Q: What does DFT (r2SCAN) give for the layered hexagonal polymorph of Al₀.₆₇Sc₀.₃₃N (kept unbuckled) with magnesium on 6.25% of the metal sites and 2.08% of the nitrogen sites vacant for charge balance (no applied stress, one SQS realization with cell contents Al₂₉Sc₁₆Mg₃N₄₇) (remark: not checked against measurements)?
A: The ΔE relative to wurtzite is 71.2 meV per formula unit.

Task: estimate the r2SCAN+rVV10 result for a 6-atom Co cluster adsorbed on Si(111) whose top Si atoms each carry one CH₃ (lowest-energy geometry found, no chemical reaction with the support) (remark: this method missed its lab check; a larger cell may hold a lower, longer shape; rests on an intact structure that is metastable against reacting with the surface; the reference is hcp Co, though this method puts fcc lower).
Answer: energy per atom above the bulk-metal reference 2.36 eV

Q: What does DFT (r2SCAN) give for an O atom (neighbours Zn at 1.82 Å (which has 3 O), Zn at 1.86 Å (4 O), Zn at 1.97 Å (4 O); 3.28 Å from the defect) at an O vacancy (charge 0; the missing O was bonded to 2 Ga and 2 Zn; nearest metals Ga at 1.4 Å, Ga at 1.6 Å, Zn at 2.3 Å, Zn at 2.8 Å and Zn at 2.9 Å) in amorphous Ga-Zn oxide (Ga:Zn = 1:1) (remark: not checked against measurements; a learned potential made the glass; with the core hole its sign may differ)?
A: The initial-state O 1s core-level shift (CLS) from the mean O binding energy in the defect-free film is -0.84 eV and the initial-state O 1s core-level shift (CLS) from the same atom's binding energy in the pristine structure is 0.23 eV.

Task: estimate the RPBE//PBE0-D3(BJ) result for the gas-phase reaction Ir(EtCp)(CO)2 → Ir(EtCp)(CO) + CO (remark: not checked against measurements; a ground state's spin is unsure).
Answer: ΔH_298K of reaction 265.1 kJ mol⁻¹